{"compound": "amorphous InGaZnO4 (cooled at 270 K/ps)", "system": "In atom (bonded to 6 O; 3.57 Å from the defect) at interstitial H (charge -1; as H on metal; nearest metals Zn at 1.7 Å, In at 1.8 Å, Ga at 3.0 Å, Zn at 3.0 Å and Ga at 3.5 Å)", "method": "LAK on r2SCAN geometries", "remark": "such values missed their lab check, which had only other elements; a learned potential made the glass; usually not the lowest form at this charge", "¹¹⁵In NQCC (C_Q) [MHz]": 226}